First-principles data

Within MN15, Cu2HgGeSe3Te (Amm2) is found to have a calculated energy band gap of 1.65 eV.